Computed values

Calculations on the (111) surface of Au (space group Fm-3m) (14.1 Å film) with PBEsol yield a vacuum work function of 5.33 eV. As measured, it has a work function of 5.3 eV (single crystal, (111) face). With PBE+rVV10L, we obtain for a (101̄0) slab of Co1 Pd1 (space group P3̄m1) (9.1 Å thick layer) a net magnetic moment μ of 1.05 μB per atom.